Computed values

harmonic transition-state theory on RPBE//rev-vdW-DF2 gives the reaction Hf(MeCp)N* → Hf(MeCp)* + N* on Hf/N-terminated HfN(100) (remark: the saddle has no imaginary mode on a rigid slab) a decadic logarithm of the forward rate coefficient in s⁻¹ at 200 °C of -13.0, a decadic logarithm of the forward rate coefficient in s⁻¹ at 300 °C of -8.6, a decadic logarithm of the forward rate coefficient in s⁻¹ at 400 °C of -5.4 and a log10 of the reverse rate constant in s⁻¹ at 300 °C, per site at unit coverages of 9.4.